## In2AlN2Sb in P3m1
DFT-PBEsol results
E_form: -0.34 eV/atom